RPBE//rev-vdW-DF2 predicts that CH2N* → HCN* + H* on the Si-terminated Mo3Si(110) surface has an activation energy (Ea) relative to the adsorbed reactant state of 1.22 eV.